[PBEsol] α-cristobalite SiO2(101) with a single-silanol density of 4.9 nm⁻², band of the umbrella of CH3 bonded to In (2 modes per cell) at the reacting site after the step O-SiMe3* + InMe3 → O-InMe2* + SiMe4 (earlier: SiMe3(NMe2) binds at O-H and loses NMe2 as HNMe2), cell area 1.6 nm² (remark: not checked against measurements; another conformer than in r2SCAN+rVV10; the product may have lower forms): out-of-plane IR intensity per cell = 0.5 km/mol
[r2SCAN+rVV10] Si(001)-(2×1) surface terminated with hydrogen except at the reaction site, band of the bend of GeH bonded to Ge and two Si (2 modes per cell) at the reacting site after the step GeH4(g) → GeH3* + H* (at the two atoms of one dimer (bare Ge and bare Ge)), cell area 2.4 nm² (remark: not checked against measurements; the product may have lower forms): out-of-plane IR intensity per cell = 0.5 km/mol